Simulation summary

r2SCAN with HSE06 band edges run on WScN₃ (P2₁/m, No. 11), native Sc interstitial (Scᵢ) (remark: further charges may be stable) finished: number of unpaired spins in charge state +3 = 0.00, number of unpaired spins in charge state +2 = 1, number of unpaired spins in charge state +1 = 0.00